gaseous HfOI⁻, singlet, anion of: iodooxohafnium; ωB97X-D3(BJ); Hirshfeld charge q(Hf) -0.05 e; Hirshfeld charge q(O) -0.57 e; Hirshfeld charge q(I) -0.38 e
elementary step CH$_{3}$NC(CH$_{3}$)NCH$_{2}$* + O* → CH$_{3}$NC(CH$_{3}$)NCH* + OH* on Ru(0001); harmonic transition-state theory on RPBE//rev-vdW-DF2; log10 k$_{fwd}$ (s⁻¹ per site, unit coverages) at 200 °C -1.6; log10 k$_{fwd}$ (s⁻¹ per site, unit coverages) at 300 °C 1.0; log10 k$_{fwd}$ (s⁻¹ per site, unit coverages) at 400 °C 2.9; lg(k$_{rev}$/s⁻¹) at 300 °C, site-normalised, unit coverages 4.9